ωB97M-V//ωB97X-D3(BJ) predicts that the gas-phase dissociation S(NHMe)(NEtMe) → S(NHMe) + NEtMe (remark: not checked against measurements) has a bond cleavage energy at 0 K of 2.10 eV.
r2SCAN gives interstitial carbon paired with off-centre substitutional fluorine on the molybdenum site in Mo (space group Im-3m) (supercell: 108 sites, separation: 2.51 Å, shared host neighbors: none, Mo neighbors: 5 for C, 5 for F) (remark: not checked against measurements; may include binding to the vacancy beside F; the interaction reaches far, so further shells and periodic images may matter) a binding energy E_b (positive values indicate an attractive interaction) of 1.535 eV.
PBEsol on HSE06 geometries predicts that a vacancy of Al next to interstitial H in theta-Al2O3 (space group C2/m) (charge 0, spin 1, on the Al site with 4 O at a mean 1.77 Å, about C1 symmetry, nucleus: O with 3 Al at 1.80 to 1.94 Å, 3.05 Å from the atom with the most spin) has an a_iso(¹⁷O) of -13.9 MHz, an anisotropic part b of the ¹⁷O hyperfine interaction (A∥ = a_iso + 2b) of -34.4 MHz, a ¹⁷O quadrupole coupling constant of -5.28 MHz and a net unpaired spin inside the atomic Voronoi polyhedron of 0.434 electrons.
PBEsol ΔSCF on r2SCAN+rVV10 geometries gives a C atom (in C6H14NSi; bonded to H, N and 2 C; one of 2 alike) of reacted SiH3(NiPr2) (split into C6H14NSi (on Ir) and 3 × H (on Ir)) on adsorbate-free Ir(111) (adsorbed at an areal density of 0.98/nm²) (remark: not checked against measurements; other products may be lower; the hole is probably overscreened in this small cell; a charge-transfer final state, so the main line may lie higher) a core-level C 1s binding-energy shift (relative to C bonded to H, N and 2 C in gaseous SiH3(NiPr2), after adding the adsorbate-free surface's work function) of 0.16 eV.
rev-vdW-DF2 predicts that COOH* on dmbd-precovered Ru(0001) (1.3 dmbd/nm²) (1.59 nm² cell, dmbd: 2,3-dimethylbutadiene) has a q_ads (Bader) of -0.48 e, a ΔΦ (after minus before adsorption) of 0.09 eV and a harmonic ν_max of the adsorbate of 3521 cm⁻¹.
RPBE gives Al substitution for Si at the (101) TB of C54 TiSi₂ (0.80 nm² of boundary area per solute atom, cell axes in order of increasing length a, b, c) (remark: not checked against measurements) a change in ideal work of separation per segregant atom, Rice-Wang thermodynamic model, segregant at its most favourable site on either fracture surface (negative if embrittling) of -0.21 eV.
r2SCAN+rVV10 predicts that a Si dangling bond (backed by two Si and one Ge, a centre of the Pb family) near the interface of SiO₂ on strained Si₀.₇₅Ge₀.₂₅(001), lattice-matched in-plane to Si (0.9 Å into the Si0.75Ge0.25 from interface 1, total charge 0, reaction: Si-H + H2S → Si-SH + H2) (remark: one path at one site in one model; the reactants have a lower arrangement; not checked against measurements) has an E_IS − [E(neutral passivated site) + E(H₂S, gas)] of 0.43 eV.
PBEsol gives Bi diffusion along the coincidence interface of Cu(111) with bcc Ta(110) (14:10 lattice match, 10.2° rotation, strains of 3.1% and -2.7% in Ta) (remark: the same calculation in r2SCAN missed its lab check; an idealized interface) a Q = E_f + E_m along [-101] (E_f = 0 if no defect must form) of 1.58 eV, a Q = E_f + E_m along [1-21] (E_f = 0 if no defect must form) of 1.58 eV, an activation energy in the easiest direction minus the bulk value of 0.02 eV and a ΔQ + E_seg for the direction of lowest activation energy, with ΔQ = Q_gb − Q_bulk of -0.57 eV.
PBEsol on r2SCAN geometries gives vacancy-assisted Cr migration in W (space group Pm-3n) (substituting for W, as a complex with a vacant W site) (remark: not checked against measurements) an activation energy for migration in the [100] direction of 2.68 eV, an E_m (3D), upper bound of 2.68 eV, an energy of the highest solute–vacancy exchange transition state above the lowest-energy solute–vacancy pair of 2.68 eV and a solute–vacancy binding enthalpy at 0 K (positive when the pair is bound) of -0.04 eV.
a mean-field microkinetic model on optB88-vdW//rev-vdW-DF2 (worse than guessing on published processes) predicts that thermal ALD of MoSi2 on Si-terminated hexagonal MoSi2(10-11) from Mo(N(CH3)2)4, then SiH4 (doses: 10 Pa for 2 s then 100 Pa for 10 s, with 5 s purges) (remark: this model missed its lab check; growth from the precursor alone may be false; the model has no sink for the precursor's carbon, so any that stays limits growth; saturation is unsure, as dense layers rebuild the surface; unlimited, CVD-like growth from an endless supply of gas, off the film's composition, with solid MoC favoured) has a net Mo deposition per ALD cycle at 100 °C of 10 atoms/nm² and a net Si deposition per ALD cycle at 100 °C of 4.2 atoms/nm².
rev-vdW-DF2 predicts that the surface reaction Al(CH₃)₃(ads) → Al(CH₃)₂(ads) + CH₃(ads) on Al/Rh-terminated RhAl(110) with preadsorbed Rh at a coverage of 15.8 nm⁻² (1.01 nm² surface supercell) (remark: this method missed its lab check on clean surfaces' barriers; an adsorbed state may be short-lived; only an estimate, as no saddle converged; further bonds break past the saddle) has an activation barrier for the back reaction starting from separately adsorbed products of 0.22 eV.
r2SCAN predicts that an In atom (neighbours O at 2.11, 2.12, 2.17, 2.24 and 2.39 Å; H at 1.81 Å; nearest metal In at 3.29 Å; 1.81 Å from the defect) at interstitial H (charge -1; as H on metal; nearest metals In at 1.8 Å, In at 2.1 Å, In at 2.8 Å, In at 3.1 Å and In at 3.2 Å) in amorphous oxide of In and Zn in the atomic ratio 5:1 (remark: not checked against measurements; a learned potential made the glass; usually not the lowest form at this charge; without the cell's charged background, about 0.2 eV higher per unit of positive charge; with the core hole its sign may differ) has an In 1s XPS binding energy shift (initial-state approximation) referenced to the mean of all In sites in the defect-free film of -0.21 eV and an initial-state contribution to the In 1s binding energy shift, referenced to the same atom with no defect present of -0.16 eV.
r2SCAN predicts that an In atom (with a share of the trapped electrons; neighbours O at 2.05, 2.18 and 2.18 Å; nearest metal In at 2.89 Å; 1.56 Å from the defect) at an O vacancy (charge 0; the missing O was bonded to 2 In and 2 Zn; nearest metals In at 1.6 Å, In at 1.9 Å, Zn at 2.3 Å, Zn at 2.7 Å and Zn at 2.9 Å) in amorphous In-Ga-Zn oxide (In:Ga:Zn = 5:1:6) (remark: such values missed their lab check, which had only other elements; a learned potential made the glass) has a QCC C_Q for In-115 of -377 MHz and a quadrupole asymmetry parameter η of 0.64.
r2SCAN gives an O atom (neighbours Ga at 1.82 Å (which has 4 O), In at 2.12 Å (6 O), In at 2.19 Å (5 O)) in amorphous In-Ga-Zn-O (In:Ga:Zn = 1:2:1) (quenched structure 8, no defects) (remark: not checked against measurements; a learned potential made the glass) an O 1s XPS binding energy shift (initial-state approximation) referenced to the mean of all O sites in the defect-free film of -0.51 eV.
HSE06 on r2SCAN geometries gives an H atom (neighbours Zn at 1.66 Å (which has 3 O), Zn at 1.68 Å (3 O); nearest O at 2.70 and 2.72 Å) at an O vacancy holding two H (charge 0; as two H on metals; the missing O was bonded to 2 Ga and 1 Zn; nearest metals Ga at 1.8 Å, Zn at 2.0 Å, Ga at 2.8 Å, Zn at 3.2 Å and Zn at 3.3 Å) in amorphous Ga-Zn oxide (Ga:Zn = 1:5) (remark: such values missed their lab check, which had only other elements; a learned potential made the glass; includes a lasting rearrangement of the glass) a ²H quadrupole coupling constant C_Q of 0.059 MHz and a quadrupole asymmetry parameter η of 0.50.
r2SCAN+rVV10 predicts that the etch step (*Ge)GeBr3 → *GeBr + GeBr2(g) (GeBr2 leaving; once the site has reacted with 2 HBr) on Ge(100)-(2×1), with one H on each dimer atom (1.28 nm² cell) (remark: its k-points omit Γ, so the gap may be too wide) has a highest occupied level of the slab relative to the vacuum level before reaction of -5.46 eV and a lowest unoccupied level of the slab relative to the vacuum level before reaction of -4.12 eV.
LAK on r2SCAN geometries predicts that an O atom (bonded to 2 Ga and 1 Zn; 2.99 Å from the defect) at an O vacancy holding two H (charge +2; as one H on metal and a hydroxyl; the missing O was bonded to 2 Ga and 1 Zn; nearest metals Ga at 1.7 Å, Ga at 1.9 Å, Zn at 2.3 Å, Zn at 2.7 Å and Ga at 3.4 Å) in amorphous oxide of Ga and Zn in the atomic ratio 1:1 (remark: such values missed their lab check; a learned potential made the glass) has an electric quadrupole coupling constant C_Q of the O-17 nucleus of 5.57 MHz.
r2SCAN with a full core hole gives an O atom (neighbours Zn at 1.95 Å (which has 3 O), Zn at 1.95 Å (4 O), In at 2.08 Å (5 O); 3.38 Å from the defect) at an O vacancy (charge 0; the missing O was bonded to 1 In, 1 Ga and 2 Zn; nearest metals In at 1.9 Å, Zn at 2.0 Å, Zn at 2.2 Å, Ga at 2.3 Å and Zn at 3.6 Å) in a-InGaZnO₄ at a low density of 5.53 g/cm³ (1 eV broadening, energies calibrated against the measured ZnO peak) (remark: not checked against measurements; a learned potential made the glass) an O K-edge XANES peak height (absolute cross section, peak 1 of 3) of 0.83 Mb, an O K-edge XAS peak cross-section (peak 2 of 3) of 0.87 Mb and a photoabsorption cross-section σ at the 3rd of 3 O K-edge peaks of 0.39 Mb.
PBEsol ΔSCF on r2SCAN geometries predicts that a defect pair of a N-on-P substitution and an O-on-P substitution in zincblende GaP (space group F-43m) (charge +1, atom: Ga with 1 N at 1.96 Å and 2 P at 2.34 Å, 2.0 Å from the defect) (remark: such values missed their lab check, which had only other elements; one k-point can split like atoms by about 0.3 eV) has a Ga 2p XPS chemical shift relative to the defect-free host of 1.06 eV.
transition-state theory with Eckart tunneling on ωB97M-V//ωB97X-D3(BJ) gives the bimolecular gas-phase exchange ReF₆ + Al(CH₃)₂Cl → ReClF₅ + Al(CH₃)₂F (remark: not checked against measurements; overstated, as the saddle lies below the reactants; strong spin-orbit coupling is left out) a base-10 logarithm of the limiting high-pressure rate constant k_∞ in cm³ molecule⁻¹ s⁻¹ at 100 °C of -16.0, a base-10 logarithm of the limiting high-pressure rate constant k_∞ in cm³ molecule⁻¹ s⁻¹ at 200 °C of -15.9, a base-10 logarithm of the limiting high-pressure rate constant k_∞ in cm³ molecule⁻¹ s⁻¹ at 300 °C of -15.8 and a base-10 logarithm of the limiting high-pressure rate constant k_∞ in cm³ molecule⁻¹ s⁻¹ at 400 °C of -15.7.
r2SCAN ΔSCF on r2SCAN+rVV10 geometries predicts that an O atom (in C3HCoNO4; bonded to N, and to Si of the surface) of reacted Co(CO)3(NO) (turned into C3HCoNO4 (with H from the slab, on Si)) on dimerized Si(100) (2×1) fully covered by OH/H pairs, one per dimer, with the OH groups in line along one side of the row (adsorbed at an areal density of 0.85/nm²) (remark: not checked against measurements; the surface is metastable, as it has a lower form; other products may be lower) has an initial-state contribution to the O 1s core-level shift relative to O bonded to N in gas-phase Co(CO)₃(NO) of -2.50 eV.
rev-vdW-DF2 predicts that the reaction Ru(Me-amd)2(CO)2* → Ru(CH3NC(CH3)NCH2)(Me-amd)(CO)2* + H* on Al-terminated RuAl(100) precovered with 13.6 H per nm² (1.61 nm² cell, Me-amd: N,N'-dimethylacetamidinate) has a length of the breaking C-H bond in the transition state of 1.81 angstrom, a magnitude of the TS imaginary frequency with the slab atoms held fixed of 411 cm⁻¹, a total net Bader charge of the adsorbed species in the TS geometry of -3.74 e and a ZPE correction to E_a,fwd of -0.17 eV.
r2SCAN on r2SCAN+rVV10 geometries predicts that a surface O atom (bonded to 2 Zr, and to P of the adsorbate; 0.2 Å above the adsorbate-free surface's top heavy atom) beside reacted PCl3 (split into Cl2P (on O and Zr) and Cl (on Zr)) on clean m-ZrO₂(-111) (adsorbed at an areal density of 0.75/nm²) (remark: other products may be lower) has a Bader atomic charge q(O) in the electronic ground state of -1.48 e and a Bader charge on O in the core-hole state, including the charge of the hole of -0.89 e.
optB88-vdW//rev-vdW-DF2 predicts that *CF₃C(O)O → *CF₂C(O)O + *F over Rh(100) (remark: the same calculation in rev-vdW-DF2 missed its lab check) has a barrier height from the adsorbed reactant to the transition state of 1.12 eV.
r2SCAN predicts that BP (F-43m) with 3.12% of the P atoms replaced by O (1.3×10²¹ cm⁻³) (regular array of uncharged dopant atoms, r2SCAN-optimized cell of the undoped host, site point group 3m, spin-orbit effects omitted) (remark: not checked against measurements; one dopant per cell can't show mixed charge states) has a number of delocalized host-band carriers per dopant atom of 0.00.
RPBE on r2SCAN geometries gives Ta on Al's site in OsAl (space group Pm-3m) (rich limits set by the pure elements or spontaneous vacancies, ignoring other compounds) (remark: not checked against measurements) a solution energy of Ta under Os-rich conditions, relative to bulk Ta of -1.39 eV and a solution energy of Ta under Al-rich conditions, relative to bulk Ta of -0.67 eV.
DD-r2SCAN gives a B-on-N antisite defect in hexagonal BN (μ_tot(q = +1) = 1 μB, μ_tot(q = 0) = 0 μB) (remark: such values missed their lab check) a vertical emission energy for radiative electron capture at charge state +1 of 4.05 eV, a vertical absorption energy for exciting an electron from the defect at charge 0 to the conduction band of 6.39 eV, a classical (Franck-Condon) emission energy for radiative hole capture at charge 0 of 0.35 eV and an optical ionization energy (vertical) for hole detrapping from charge +1 of 2.69 eV.
r2SCAN-D4/SMD//B3LYP-D4 with no outer waters predicts that the aqueous conversion of [Ce(HO2)(O2)(H2O)5]⁺ (roughly capped square antiprismatic, singlet, ligand bound by 3 O and 1 OH, protonated at coordinated O) to [Ce(HO2)(O2)(H2O)3]⁺ (capped trigonal prismatic, singlet, ligand bound by 3 O and 1 OH, protonated at coordinated O) (balanced by liquid water; ligand, in any protonation state: peroxide) (remark: not checked against measurements) has a ΔG° at 25 °C of 7.9 kJ/mol.
HSE06-D3(BJ) on r2SCAN+rVV10 geometries gives a parallel bilayer of CdI2-type ZnCl2 in AbC CaB stacking (site letters run upward through the stack, cations lowercase and anions uppercase) (remark: not checked against measurements; sensitive to the layer spacing, which this method didn't relax) a ΔE relative to AbC AbC stacking of 51.20 meV per unit cell.
LAK on r2SCAN geometries gives an O atom (neighbours Zn at 1.95 Å (which has 4 O), Ga at 1.96 Å (3 O), Zn at 1.98 Å (4 O), In at 2.21 Å (5 O); 3.21 Å from the defect) at an O vacancy (charge 0; the missing O was bonded to 1 Ga and 2 Zn; nearest metals Zn at 1.3 Å, Ga at 1.6 Å, Ga at 2.8 Å, Zn at 2.9 Å and Zn at 3.4 Å) in amorphous In-Ga-Zn-O (In:Ga:Zn = 1:3:6) (remark: such values missed their lab check; a learned potential made the glass; the sign means little, as η is near 1) an electric quadrupole coupling constant C_Q of the O-17 nucleus of 1.78 MHz and a quadrupole asymmetry parameter η of 0.91.
CCSD(T)//ωB97X-D3(BJ) predicts that the protonolysis reaction TiCl₄(g) + HBr(g) → TiBrCl₃(g) + HCl(g) (remark: the same calculation in ωB97M-V missed its lab check on activation energies; its basis overbinds saddles with such heavy atoms, so the barrier is probably too low) has an enthalpy of activation at 298 K (singlet pathway, from separated reactants) of 56.8 kJ/mol.
PBEsol predicts that amorphous V3Si (melt-quenched, begun with parallel moments) (remark: a learned potential made the glass) has a mass density of 5.75 g/cm3 and a volume change from the Pm-3n crystal with as many atoms (uncertain by 0.5 points or more) of 4 %.